DFT results

With r2SCAN+U, we obtain for Cs4Fe5Ge4Si3O24 (P-1) an elastic shear modulus of 16 GPa and a modulus of elasticity of 42 GPa.

Calculations on Li17Zr9N17 (Cm) with DFT-r2SCAN yield an elastic shear modulus of 108 GPa and a modulus of elasticity of 254 GPa.

Calculations on InRh12Sb10Se13 (P3, no. 143) with r2SCAN+rVV10 yield an elastic shear modulus of 71 GPa and a modulus of elasticity of 180 GPa.

With DFT-r2SCAN, we obtain for Sc4CoSb4 (P-43m) an elastic shear modulus of 38 GPa and a modulus of elasticity of 97 GPa.

Calculations on KBa7Bi3Se3 (R3) with DFT-r2SCAN yield an elastic shear modulus of 14 GPa and a modulus of elasticity of 37 GPa.

Calculations on Mg2RhGa (Fm-3m) with r2SCAN+rVV10 yield an elastic shear modulus of 25 GPa and a modulus of elasticity of 69 GPa.

Calculations on germanium(II) sulfide (P21/m, no. 11) with r2SCAN+rVV10 yield an elastic shear modulus of 27 GPa and a modulus of elasticity of 64 GPa.

With DFT-r2SCAN, we obtain for YTh2N2 (P-3m1, no. 164) an elastic shear modulus of 52 GPa and a modulus of elasticity of 132 GPa.

With DFT-r2SCAN, we obtain for NaSr11B4N12 (P4/mmm, no. 123) an elastic shear modulus of 20 GPa and a modulus of elasticity of 54 GPa.

Calculations on V3O (C2/m) with DFT-r2SCAN yield an elastic shear modulus of 114 GPa and a modulus of elasticity of 280 GPa.

Calculations on tungsten sulfide selenide (P-6m2, no. 187) with DFT-r2SCAN yield an elastic shear modulus of 30 GPa and a modulus of elasticity of 72 GPa.

Calculations on RhPdGa (Pnma) with DFT-r2SCAN yield an elastic shear modulus of 57 GPa and a modulus of elasticity of 157 GPa.